Calculated properties

## lanthanum cobaltate (space group P-1), substrate: SrTiO3(001)
r²SCAN+U results
epitaxial strain on SrTiO3(001) (best simple match): 2.8 %
MCIA on SrTiO3(001) (mismatch ≤ 2%): 153 Å²